First-principles data

Ga8Pb (space group I4/mmm) was studied in DFT (r2SCAN) (remark: doubtful), where its density of states within about 0.2 eV of the Fermi energy equals 0.393 states/eV per atom. Within DFT (r2SCAN), WIr5 (space group Amm2) (-2.4% biaxial strain parallel to (100)) is found to have a calculated energy band gap of 0.0 eV. Within DFT (LDA), Hf2NbB4 (space group Immm) is found to have a density of states within about 0.2 eV of the Fermi energy of 0.355 states/eV per atom. Within DFT (r2SCAN), K2TaBr6 (space group Fm-3m) is found to have a unit cell dimension a of 10.47 Å, a density ρ of 4.269 g/cm^3, a mean nearest-neighbour distance of 2.814 Å, a shortest center-to-vertex distance in the Ta coordination polyhedron of 2.560 Å and a longest Ta bond length in the first coordination shell of 2.560 Å. Within hybrid DFT (HSE06), Hf2NbVO8F2 (space group Cm) is found to have a density ρ of 4.674 g/cm^3, a mean nearest-neighbour distance of 1.841 Å, a unit cell dimension a of 9.266 Å, a b of 6.949 Å, a cell length c of 8.553 Å and a lattice angle β of the conventional cell of 120.6 °. Within DFT (PBEsol), Cu6Ga (space group R-3m) (lattice fixed to that of Cu6Pb) is found to have a density of states within about 0.2 eV of the Fermi energy of 0.339 states/eV per atom, a second-order elastic constant C11 of 152.7 GPa, a second-order elastic constant C12 of 66.03 GPa, a second-order elastic constant C13 of 36.91 GPa, a second-order elastic constant C33 of 26.93 GPa and a second-order elastic constant C44 of 23.26 GPa. Ag5SbTe4 (space group C2/m) was studied in DFT (PBEsol), where its mean atomic volume equals 25 Å³/atom. NpAsTe (space group P4/nmm) (+2% uniaxial strain along [001]) was studied in hybrid DFT (HSE06), where its density of states within about 0.2 eV of the Fermi energy equals 0.661 states/eV per atom, its spin polarisation near the Fermi level equals 79.29 % and its maximum spin magnetic moment on a single atom equals 3.348 μB. Within DFT (r2SCAN), InAlPSb (space group P-4m2) is found to have a calculated energy band gap of 0.5 eV. In2Ga3AsSb4 (space group R3m) was studied in PET-OMat-S (machine-learned potential) (remark: without LO-TO splitting), where its highest optical phonon frequency at Γ equals 231 1/cm. ReB3 (space group R-3m) (-3% biaxial strain parallel to (0001)) was studied in DFT (r2SCAN), where its unit cell dimension a equals 5.021 Å, its cell length c equals 9.644 Å, its density ρ equals 10.35 g/cm^3, its mean nearest-neighbour distance equals 1.799 Å, its shortest center-to-vertex distance in the B coordination polyhedron equals 1.655 Å and its longest B bond length in the first coordination shell equals 1.712 Å. Within r²SCAN+D3(BJ)-ATM, C4O2S4 (space group P21/c) (at 1 GPa) is found to have a harmonic average of the effective mass of holes over crystal directions of 2.784 m_e. Na5H4F (space group R-3m) (-1% biaxial strain parallel to (0001)) was studied in DD-r²SCANH, where its calculated energy band gap equals 6.5 eV. Within SCAN, rock-salt ZrN (space group Fm-3m) is found to have a density of states within about 0.2 eV of the Fermi energy of 0.320 states/eV per atom and an average band velocity magnitude at EF of 10.53 10⁵ m/s. CsRbAgBi (space group P21/m) was studied in MACE-MPA-0 (machine-learned potential) (remark: without LO-TO splitting), where its highest optical phonon frequency at Γ equals 158 1/cm. C6H8B2O4 (space group P-1) (-1.2% biaxial strain parallel to (010)) was studied in DFT (LDA), where its average electron effective mass equals 1.82 m_e. Within TASK, C4H10Se (space group P1) (ε_biax = +1.5% in the (010) plane, all other strains zero) is found to have a harmonic average of the effective mass of holes over crystal directions of 4.989 m_e. Mn2Co2Pd2GaAl (space group P-4m2) was studied in DFT (r2SCAN), where its magnetic moment per atom equals 1.3 μB per atom. BiSF (space group P3m1) was studied in r²SCAN+D3(BJ), where its mean atomic volume equals 20 Å³/atom. V4Fe5Ga (space group P4/mmm) was studied in PET-OMat-S (machine-learned potential), where its polycrystalline shear modulus in the Voigt-Reuss-Hill approximation equals 66.12 GPa, its Hill-averaged Young's modulus equals 177.0 GPa, its second-order elastic constant C11 equals 239.5 GPa, its second-order elastic constant C12 equals 158.3 GPa, its second-order elastic constant C13 equals 149.2 GPa and its second-order elastic constant C33 equals 249.4 GPa. Within HSE06@PBE, Cs2Te3 (space group Cmc21) (-1% uniaxial strain along [100]) is found to have a calculated Eg (direct) of 1.179 eV. Within DFT (r2SCAN), Pt9AlSn2 (space group P4/mmm) is found to have a formation energy of -0.5 eV per atom. V3Co4Si (space group Pmmm) was studied in MACE-MPA-0 (machine-learned potential) (remark: doubtful: it relaxed to a cell whose proportions differ from the given one's by over 8%; without LO-TO splitting), where its highest optical phonon frequency at Γ equals 405 1/cm. EuHg (space group R-3m) was studied in PET-OMat-S (machine-learned potential) (remark: doubtful: it relaxed to a cell whose proportions differ from the given one's by over 8%), where its S-wave velocity of the polycrystalline material equals 1.042 km s⁻¹ and its Debye temperature from elastic constants equals 106.9 K. PtNiAl2 (space group P4/mmm) was studied in hybrid DFT (HSE06), where its calculated energy band gap equals 0.0 eV. Ca6In2O (space group Fm-3m) was studied in DFT (r2SCAN), where its density of states within about 0.2 eV of the Fermi energy equals 1.006 states/eV per atom. Within PET-MAD-S 1.6 (machine-learned potential), TaNbPd6 (space group P-6m2) (-1% biaxial strain in the (11-20) plane) is found to have a mean atomic volume of 15 Å³/atom. SrAg2S2 (space group I41/amd) (under uniaxial strain of +1.5% in the [100] direction) was studied in DFT (PBEsol), where its average electron effective mass equals 0.24 m_e. Within hybrid DFT (HSE06), Cs2BaPb2Te4 (space group C2/m) (shear strain of +3.6% between the [001] and [010] directions) is found to have an average electron effective mass of 0.30 m_e. HgRhSi2 (space group P4/nmm) was studied in DFT (r2SCAN), where its formation energy equals -0.1 eV per atom. Within DFT (r2SCAN), ZnS (space group P3m1) (-1.6% biaxial strain parallel to (11-20)) is found to have a unit cell dimension a of 3.776 Å, a cell length c of 30.62 Å, a density ρ of 4.219 g/cm^3, a mean nearest-neighbour distance of 2.312 Å, a shortest center-to-vertex distance in the S coordination polyhedron of 2.309 Å and a longest S bond length in the first coordination shell of 2.327 Å. Experiment gives unstrained ZnS (wurtzite 2H, P63mc) a density of 4.084 g/cm³ (X-ray density). CrPt2In (space group P4/mmm) (-1.2% biaxial strain parallel to (001)) was studied in DFT (PBEsol), where its maximum spin magnetic moment on a single atom equals 3.448 μB, its strain energy equals 3.511 meV atom⁻¹ and its mean in-plane stress (negative in compression) equals -2.964 GPa.